Calculated properties

arsenic diffusion along the Σ5 (310)[001] symmetric tilt grain boundary in fcc rhodium; r²SCAN (remark: this method missed its lab check; may depend on the cell's width); energy barrier for As interstitial or interstitialcy migration along [001]: 1.26 eV; energy barrier for As interstitial or interstitialcy migration along [1$\bar{3}$0]: 1.75 eV